HZO (Pc, monoclinic), gold at the hafnium position, polar orthorhombic phase, Hf and Zr in alternate (001) planes, charge 0, spin 1/2, about C1 symmetry, nucleus: Au with 5 O at 2.00 to 2.20 Å, part of the defect, 2.2 Å from the atom with the most spin / DD-PBE0 on HSE06 geometries (remark: transition-metal guests' couplings missed their lab check; the orbital term is left out, and may be large) / isotropic ¹⁹⁷Au hyperfine coupling a: 23.6 MHz / axial ¹⁹⁷Au hyperfine coupling b (A∥ = a + 2b): 15.9 MHz